With r2SCAN meta-GGA, we obtain for ScOsBe2B2 (Cmmm) (no spin) a density ρ of 7.17 g/cc, a cohesive energy per atom of 5.65 eV atom⁻¹ and an electronic density of states at the Fermi level N(EF) of 0.34 per eV per atom. With r2SCAN meta-GGA, we obtain for Co3RuS8 (#148) a density ρ of 5.16 g/cc, an energy above the convex hull of competing phases of 12 meV per atom, a cohesive energy per atom of 4.19 eV atom⁻¹ and an electronic density of states at the Fermi level N(EF) of 0.31 per eV per atom. With r2SCAN+rVV10, we obtain for YZnAsTe (P3m1) a density ρ of 5.74 g/cc, an energy above the convex hull of competing phases of 99 meV per atom and a cohesive energy per atom of 3.98 eV atom⁻¹. With r2SCAN meta-GGA, we obtain for Li2MoO4 (#70) (treated as non-magnetic) a density ρ of 2.68 g/cc and a cohesive energy per atom of 5.16 eV atom⁻¹. Measurements on Li2MoO4 (R-3) find a density of 3.03 g/cm³ (single crystal).